Simulation summary

compound, space group, system, method, remark, result
"AlCl3 adsorbed on bare Ge(111), with adatoms and rest atoms (2×2)", -, "coverage 0.60 per nm², intact", rev-vdW-DF2//r2SCAN+rVV10, "the same calculation in r2SCAN+rVV10 missed its lab check; counts from the monomer, though the vapour can be largely dimers", adsorption energy (negative if bound) -1.44 eV
gaseous GaH3(C2H4), -, name: (ethylene)trihydridogallium, B2GP-PLYP-D3(BJ)//ωB97X-D3(BJ), not checked against measurements, vertical ionization energy 10.42 eV; adiabatic ionization energy (the cation is rearranged) 7.92 eV; adiabatic electron affinity 0.47 eV; anion vertical detachment energy 1.83 eV
adsorbate-free Si(001)-2×1 with SB steps in the rebonded configuration, -, "reaction Si2H6(g) → Si2H5* + H* (dissociative adsorption) at two neighbouring rebonded atoms at a step's foot (bare Si and bare Si), 4.73 nm² supercell", r2SCAN+rVV10, "not checked against measurements; a structure isn't fully relaxed; the steps were kept buckled, though a level form with spins is lower in some methods", reaction energy (from the separated reactants to the product) -2.56 eV
HF-induced splitting of Si(OH)₃-NHCH₃ (SiCN model cluster) at its Si–N bond under aqueous conditions, -, "explicit solvation by 3 further H2O, 1 mol dm⁻³ etchant, by an associative mechanism", ωB97M-V/SMD//B3LYP-D4, this method missed its lab check; the change with temperature is unreliable; ωB97M-V's Si-N barriers are far below those from measured etch rates, "Gibbs energy barrier at 80 °C (largest rise from the reactants or any minimum reached first) 20.3 kJ/mol; log10 of the Eyring rate per bond in s⁻¹ (80 °C, 1 mol/L of etchant) 9.9"
cubic BAs, F4̄3m, Sn-on-As substitution (Sn_As), HSE06, may be too deep; not checked against measurements, transition level above valence band (0/-1) 0.32 eV; transition level below conduction band (0/-1) 1.51 eV
monoclinic HfO₂, -, "O vacancy defect neighboring a Ti-on-Hf substitution (v_O–Ti_Hf), defect charge 0, spin quantum number 1, O lattice site coordinated to 3 Hf, ⟨d⟩ = 2.08 Å, point symmetry approx. C1", PBEsol on HSE06 geometries, -, net spin on all the Hf atoms 0.40 electrons; net spin on all the O atoms 0.39 electrons; net spin on all the Ti atoms 1.21 electrons
the aqueous equilibrium [MnF(H2O)5]²⁺ + F⁻ ⇌ [MnF2(H2O)4]⁺ + H2O, -, -, LC-ωPBE-D3(BJ)/SMD//B3LYP-D4 with no outer waters, the same calculation in ωB97M-V/SMD missed its lab check; the method's mean absolute error on like measurements is 8.8 log units, log10 of the binding constant at 25 °C 24.3
"amorphous SiO2 with 4.1 OH per nm², carrying the product of O-H* + RuCp2 → O-Ru(C5H5)* + CpH", -, "reaction Ru(C5H5)* + H2 → RuH* + CpH, surface cell area 1.45 nm²", HSE06-D3(BJ)//r2SCAN+rVV10, not checked against measurements; a lower path may exist; a structure isn't fully relaxed; one patch of a glass that a learned potential made; the precursor's own reaction is doubtful; the slab has a lower form, activation barrier (from the adsorbed state) 1.42 eV; transition-state energy (relative to the separated reactants) 1.04 eV
formation of Mo((CH₃)₃CN)* and O* from MoO((CH₃)₃CN)* on the (111) surface of molybdenum, -, -, harmonic transition-state theory on optB88-vdW//rev-vdW-DF2, the same calculation in rev-vdW-DF2 missed its lab check on barriers, "log10 of the forward rate constant in s⁻¹ (200 °C) 0.8; log10 of the forward rate constant in s⁻¹ (300 °C) 2.9; log10 of the forward rate constant in s⁻¹ (400 °C) 4.4; log10 of the backward rate constant in s⁻¹ (300 °C, per site at unit coverages) 8.5"
the reaction RuF4* → RuF3* + F* on Al-terminated RuAl(100) precovered with 4.7 I per nm², -, 1.07 nm² cell, r2SCAN+rVV10//rev-vdW-DF2, "the same calculation in rev-vdW-DF2 missed its lab check on clean surfaces' barriers; the layer rearranges into a higher form than its reference, and a lower one may exist", "activation barrier from the adsorbed reactant 0.95 eV; reverse activation barrier from the separately adsorbed products 1.74 eV; energy of the transition state less that on the clean surface, both relative to the gas 1.55 eV"
layered hexagonal (held flat) AlN with La on 16.7% of the cation sites, -, "clamped to the wurtzite phase's (0001) plane at +2% biaxial strain, one quasi-random Al40La8N48 cell", r2SCAN+rVV10, not checked against measurements, lattice constant a 3.310 Å; lattice constant c 4.864 Å
gaseous ScH(vinyl)2, -, name: hydridodivinylscandium, ωB97M-V//ωB97X-D3(BJ), -, Sc 3d share of the extra electron's orbital in the rearranged anion 64 %; Sc 4s share of the extra electron's orbital in the rearranged anion 22 %; share of the extra electron's orbital in the rearranged anion that lies outside the free atoms' occupied shells 14 %; root-mean-square radius of the extra electron's orbital in the rearranged anion 1.8 Å
interstitial O in non-crystalline In-Zn oxide of metal ratio In:Zn = 1:5, -, "site relaxing to a peroxide at q = 0, d(O–Zn) = 2.05 Å and d(O–In) = 2.39 Å on the first O, d(O–Zn) = 2.03, 2.22 Å on the second", DD-PBE0, "a learned potential made the glass; not checked against measurements, and a related check on crystals missed; one site in one model", transition level below conduction band (0/-2) 0.72 eV; transition level above valence band (0/-2) 1.91 eV
carbon-doped oxide (SiCOH) with one CH3 per Si (amorphous Si₂₂C₂₂O₃₃H₆₆ model), -, "one H2 molecule, bottleneck of one cell, d(center–nearest atom) = 1.28 Å in the unperturbed host, guest–host d_min = 2.20 Å for H···H", r2SCAN+rVV10, not checked against measurements; the glass is a bond-switching model, "barrier to permeation (highest point of the easiest path through the glass, relative to the free gas) 0.17 eV; barrier to diffusion (highest point of the easiest path through the glass, relative to the lowest site) 0.27 eV; zero-point correction to the barrier to permeation 0.08 eV"
InGaZnO₄, P2/m, "Zn antisite on the Ga site neighboring a Sn-on-In substitution (Zn_Ga–Sn_In), Ga and Zn ordered in rows, charge +1, spin 1/2, on the In site with 6 O at a mean 2.19 Å, about Cs symmetry, nucleus: Zn with 4 O at 1.97 Å, part of the defect, 2.52 Å from the atom with the most spin", PBEsol on HSE06 geometries, not a gapped ground state in this method, quadrupole coupling eQVzz/h of ⁶⁷Zn 9.19 MHz; net spin on the atom (in its Voronoi cell) 0.027 electrons
a free-standing (101) film of 3 cation layers cut from tetragonal (P42/nmc) Hf0.5Zr0.5O2, -, "indexed on a 3.6 × 3.6 × 5.2 Å cell, Hf and Zr in alternate planes, bare", r2SCAN+rVV10, not checked against measurements; it may have no barrier to the lower form; only metastable, mean cation Bader charge in cation layer 1 (counted from the face with the higher vacuum level) 2.67 e; mean cation Bader charge in cation layer 2 (counted from the face with the higher vacuum level) 2.69 e; mean cation Bader charge in cation layer 3 (counted from the face with the higher vacuum level) 2.67 e
H_i in a-In-Ga-Zn-O (In:Ga:Zn = 1:3:2), -, "number of atoms: 168, sample index: 3", HSE06 + transition-state theory with r2SCAN prefactors, "a learned potential made the glass; the activation energy is too high, to judge by measurements", "activation energy of the defect's diffusivity (charge +1, 100 to 400 °C) 1.70 eV; log10 of the diffusivity's Arrhenius prefactor in cm²/s (charge +1, 100 to 400 °C) -1.5"
As in place of one Ir atom 2.3 Å below the Al/Ir-terminated IrAl(110) surface, -, -, RPBE on rescaled rev-vdW-DF2 geometries, the same calculation in rev-vdW-DF2 missed its lab check on pure metals, "substitution energy (As taken from gaseous AsH3 minus 3/2 H2, Ir returned to solid Ir) 2.37 eV; segregation energy (from the like site 4.4 Å deep, negative if this site is favored) -0.76 eV"
the reaction Ru(chd)(CO)3(g) + 3 N2O(g) → Ru(s) + C6H6(g) + 3 CO2(g) + H2(g) + 3 N2(g), -, "chd: 1,3-cyclohexadiene", ωB97M(2) with measured sublimation enthalpies, the same calculation in ωB97M-V missed its lab check, reaction enthalpy at 298 K -9.37 eV
antipolar Pbca phase of ZrO₂ with 6.25% Ti substitution on the cation sublattice, -, "lattice-matched to the polar phase's (001) plane under -1% biaxial strain, own minimum-energy orientation, cation disorder from a single Zr₃₀Ti₂O₆₄ SQS", r²SCAN, not checked against measurements, shortest edge of the pseudocubic cell 5.002 Å; middle edge of the pseudocubic cell 5.095 Å; longest edge of the pseudocubic cell 5.235 Å
Li₃In₂, R3̄m, cell and coordinates from the r²SCAN meta-GGA, r2SCAN + spin-orbit coupling, -, "product ρλ of resistivity and mean free path (constant mean free path, along a) 15.7 ×10⁻¹⁶ Ω m²; product ρλ of resistivity and mean free path (constant mean free path, along c) 22.3 ×10⁻¹⁶ Ω m²; product ρλ of resistivity and mean free path (constant mean free path, from the conductivity's mean over directions) 17.4 ×10⁻¹⁶ Ω m²"
oxygen-deficient Al-doped rutile TiO₂ (2 Ti-site Al and 1 O vacancy in 8 f.u.), -, "(101) film held at 50% of the full epitaxial strain for an IrO₂ substrate, most favorable configuration found, space group P1, ideal rutile coordinate system", PBEsol on r2SCAN+rVV10 geometries, not checked against measurements, mean Born effective charge of O along a -2.56 e; mean Born effective charge of O along b -2.52 e; mean Born effective charge of O along c -3.02 e
HBr-induced splitting of GaCl₂(H₂O)-NH₂ (GaN model cluster) at its Ga–N bond under aqueous conditions, -, "with 3 extra waters treated explicitly, 1 mol L⁻¹ preassembled etchant, metal first coordinates the incoming group", B3LYP-D4/C-PCM, "this method missed its lab check; the metal has fewer neighbors than in many solids, so may react far more easily than its film; the metal may hold too few waters; ωB97M-V's barriers on metals are below measured ones", Gibbs energy rise at 25 °C (between the two points that set ωB97M-V's barrier) 54.6 kJ/mol
one Pt atom on free-standing monolayer 1H-MoS2 with one Mo vacancy, -, "where it lands, in a periodic sheet of 80 atoms", r2SCAN+rVV10, -, highest filled level relative to the vacuum (on the atom's side) -5.42 eV; lowest empty level relative to the vacuum (on the atom's side) -4.92 eV